At the r2SCAN+D3(BJ) level, a sheet of Hf2ZrTiTe8 [C2/m] (2 layers) shows a work function of 4.92 eV.

At the HSE06 level, the (10-10) surface of Nb2RhAl3 [P63/mmc] (13.5 Å film) shows a work function of 3.89 eV.

At the r2SCAN level, Al2La3Mg(1 1 0) surface [P4/mmm] (5.3 Å thin film) shows a work function of 2.56 eV.

According to HISS+SOC, GaOsNbMg(1 1 0) surface [F-43m] (15.5 Å thin film) (remark: doubtful) has a work function of 4.34 eV.

According to PBEsol, Ir2Mg2Si(1 0 0) surface [P4/mbm] (9.1 Å thin film) has a work function of 4.06 eV.

At the HSE06+D3(BJ) level, a two-dimensional (2D) nanosheet of Hf2SiAsTe2 [P-4m2] (2 layers thick) shows a work function of 4.48 eV.

At the r2SCAN+D4 level, In4CuAu(1 0 1) surface [P4/mmm] (7.4 Å thin film) shows a work function of 4.05 eV.

At the PBEsol+SOC level, Hg2U(10-11) surface [P6/mmm] (9.8 Å thin film) shows a work function of 4.00 eV.

At the BEEF-vdW level, NiPd3Fe2(1 0 0) surface [C2/m] (15.8 Å thin film) shows a work function of 4.54 eV.

According to HLE17, substitutional bismuth on the tellurium site in a sheet of WTe2 (tungsten ditelluride) (1-in-24 replacement) has a work function of 5.81 eV.

According to HSE06, the (010) surface of BaZnIn [C2/m] (10.0 Å film) has a work function of 3.03 eV.

At the optPBE-vdW level, Zn2Pd3Nb(1 1 0) surface [P4/mmm] (6.0 Å thin film) shows a work function of 4.64 eV.

According to PBEsol, Zn2RhTi3(1 1 0) surface [P4mm] (4.4 Å thin film) has a work function of 4.44 eV.

According to r2SCAN, MoV3(1 1 0) surface [Fm-3m] (6.4 Å thin film) has a work function of 4.84 eV.

At the LDA level, BiMnS2Br(1 0 0) surface [C2/m] (6.2 Å thin film) (remark: not the ground state) shows a work function of 4.16 eV.

According to HSE06, AuV8(1 0 1) surface [I4/mmm] (8.7 Å thin film) has a work function of 3.72 eV.

According to vdW-DF-C09, a thin (110)-oriented layer of AlCo2Si (~8 Å thick, indexed on the ordered crystal's axes, outermost Al replaced by In) (remark: doubtful) has a work function of 4.62 eV.

At the r2SCAN level, B19 IrW(1 1 0) surface (5.9 Å thin film) shows a work function of 4.65 eV.

According to LDA, ordered MoP1.5As0.5(0 1 0) surface [Cm] (6.3 Å thin film) has a work function of 4.84 eV.

According to PBEsol+SOC, a (1 0 0)-oriented surface of UAs2 (uranium diarsenide) [P4/nmm] (7.8 Å thin film) has a work function of 4.27 eV.

According to PBEsol, AlPt2Co3(1 0 1) surface [P4/mmm] (10.4 Å thin film) has a work function of 4.87 eV.

According to PBEsol, V2Sc(1 0 1) surface [I4/mmm] (9.0 Å thin film) has a work function of 3.61 eV.

At the r2SCAN level, the (10-10) surface of KBiS2 [P-3m1] (3.5 Å film) shows a work function of 5.11 eV.

At the WC level, a neutral hafnium vacancy in a sheet of Ti2HfTe6 (36-site supercell) shows a work function of 5.12 eV.